Calculated properties

## adsorbate-free Mo (110) facet, surface Mo atom (bonded to 10 Mo, and to O of the adsorbate; level with the adsorbate-free surface's top heavy atom) beside intact adsorbed 2,2,6,6-tetramethyl-3,5-heptanedione (enol), coverage 0.65 per nm²
r²SCAN ΔSCF on r²SCAN+rVV10 geometries results
remark: its lab check passed, but had no case like this
core-level Mo 3d5/2 binding energy (from the Fermi level, calibrated to one measured line): 227.77 eV
core-level Mo 3d5/2 binding-energy shift (relative to the substrate's own line): -0.12 eV
initial-state part of the Mo 3d5/2 shift (relative to the substrate's own line): -0.01 eV
final-state (screening) part of the Mo 3d5/2 shift (relative to the substrate's own line): -0.11 eV